α-zinc pyrovanadate (space group C2/c)
functional: DD-r²SCANH with spin-orbit coupling
energy by which the lowest direct gap exceeds the band gap with the DD-r2SCANH functional: 0.11 eV

CuGaTeS (space group Cc)
functional: DD-r²SCANH with spin-orbit coupling
energy by which the lowest direct gap exceeds the band gap with the DD-r2SCANH functional: 0.00 eV

Mg2ZnS3 (space group Cc)
functional: DD-r²SCANH with spin-orbit coupling
energy by which the lowest direct gap exceeds the band gap with the DD-r2SCANH functional: 0.00 eV

Ba3Ge2B6O16 (space group P-1)
functional: DD-r²SCANH with spin-orbit coupling
energy by which the lowest direct gap exceeds the band gap with the DD-r2SCANH functional: 0.10 eV

X2-Y2SiO5 (space group C2/c)
functional: DD-r²SCANH with spin-orbit coupling
energy by which the lowest direct gap exceeds the band gap with the DD-r2SCANH functional: 0.00 eV

Tl2TiO3 (space group Pnma)
functional: DD-r²SCANH with spin-orbit coupling
energy by which the lowest direct gap exceeds the band gap with the DD-r2SCANH functional: 0.13 eV

K2BaSnTe4 (space group I-42m)
functional: DD-r²SCANH with spin-orbit coupling
energy by which the lowest direct gap exceeds the band gap with the DD-r2SCANH functional: 0.03 eV

Sr2La2O5 (space group Cmce)
functional: DD-r²SCANH with spin-orbit coupling
energy by which the lowest direct gap exceeds the band gap with the DD-r2SCANH functional: 0.02 eV

2-MnP4 (space group P-1)
functional: DD-r²SCANH
energy by which the lowest direct gap exceeds the band gap with the DD-r2SCANH functional: 0.11 eV

Cu2HgSiSeS3 (space group Cm)
functional: DD-r²SCANH with spin-orbit coupling
energy by which the lowest direct gap exceeds the band gap with the DD-r2SCANH functional: 0.00 eV

zinc orthostannate (space group P4122)
functional: DD-r²SCANH with spin-orbit coupling
energy by which the lowest direct gap exceeds the band gap with the DD-r2SCANH functional: 0.00 eV

BGGS (space group P1)
functional: DD-r²SCANH with spin-orbit coupling
energy by which the lowest direct gap exceeds the band gap with the DD-r2SCANH functional: 0.11 eV

barium digermanate (space group Cmce)
functional: DD-r²SCANH with spin-orbit coupling
energy by which the lowest direct gap exceeds the band gap with the DD-r2SCANH functional: 0.00 eV

Al2SbP (space group R3m)
functional: DD-r²SCANH with spin-orbit coupling
energy by which the lowest direct gap exceeds the band gap with the DD-r2SCANH functional: 0.08 eV

CsSbCl4 (space group C2/m)
functional: DD-r²SCANH with spin-orbit coupling
energy by which the lowest direct gap exceeds the band gap with the DD-r2SCANH functional: 0.29 eV

lead hafnate (space group I4/m)
functional: DD-r²SCANH with spin-orbit coupling
energy by which the lowest direct gap exceeds the band gap with the DD-r2SCANH functional: 0.00 eV

tetragonal potassium bifluoride
functional: DD-r²SCANH
energy by which the lowest direct gap exceeds the band gap with the DD-r2SCANH functional: 0.00 eV

Al2Si2O7 (space group P21/c)
functional: DD-r²SCANH
energy by which the lowest direct gap exceeds the band gap with the DD-r2SCANH functional: 0.04 eV

layered perovskite K2MgF4
functional: DD-r²SCANH
energy by which the lowest direct gap exceeds the band gap with the DD-r2SCANH functional: 0.15 eV

ZrSnO4 (space group P2/c)
functional: DD-r²SCANH with spin-orbit coupling
energy by which the lowest direct gap exceeds the band gap with the DD-r2SCANH functional: 0.18 eV

Ga2Si3O9 (space group P63/mcm)
functional: DD-r²SCANH with spin-orbit coupling
energy by which the lowest direct gap exceeds the band gap with the DD-r2SCANH functional: 0.00 eV

Cu2InAlSeS3 (space group P1)
functional: DD-r²SCANH with spin-orbit coupling
energy by which the lowest direct gap exceeds the band gap with the DD-r2SCANH functional: 0.00 eV

Na3AlSe3 (space group P21/c)
functional: DD-r²SCANH with spin-orbit coupling
energy by which the lowest direct gap exceeds the band gap with the DD-r2SCANH functional: 0.14 eV

Ag2BeSnSe4 (space group I-4)
functional: DD-r²SCANH with spin-orbit coupling
energy by which the lowest direct gap exceeds the band gap with the DD-r2SCANH functional: 0.00 eV